Calculated properties

ScAu2Zn [Fm-3m], (110) surface, 9.2 Å film
functional: r2SCAN+D3(BJ)-ATM
work function: 4.05 eV

Mn3Co [I4/mmm]
functional: PBEsol
remark: doubtful
transverse speed of sound in a polycrystal: 4.146 km/s
elastic Debye temperature: 625.1 K